First-principles data

compound  case  functional  remark  ¹⁷O quadrupole coupling C_Q (eQV_zz/h) [MHz]  electric field gradient asymmetry parameter
a-In2O3  O atom (bonded to 4 In at 2.14 to 2.28 Å) (the higher in coupling of 2 such), melt-quench model no. 3, without defects  r2SCAN  such values missed their lab check; a learned potential made the glass; the sign means little, as η is near 1  1.90  0.93